Simulation summary

crystal; case; functional; remark; result
Ga_i near the a-HfO2/a-InGaZn4O7 interface; 0.1 Å inside a-HfO2 from interface 2, O coordination number 5 (q = +3) and 5 (q = +1); HSE; "one site in one model; a metastable level; this method missed its lab check"; "+2/+1 CTL referenced to the VBM of amorphous InGaZn4O7 2.11 eV; depth of the (+2/+1) defect level below the conduction band edge of amorphous InGaZn4O7 0.36 eV; +2/+1 CTL referenced to the VBM of amorphous HfO2 2.13 eV; depth of the (+2/+1) defect level below the conduction band edge of amorphous HfO2 3.43 eV"
F_i near the a-Al2O3/a-InGaZn4O7 interface; 5.3 Å inside a-Al2O3 from interface 1, Al coordination number 2 (q = +1) and 1 (q = -1); HISS; "one site in one model; a metastable level in HSE06; includes a wider rearrangement of the stack; its depth differs with its charge; the same calculation in HSE06 missed its lab check"; 0/-1 CTL referenced to the VBM of amorphous InGaZn4O7 1.44 eV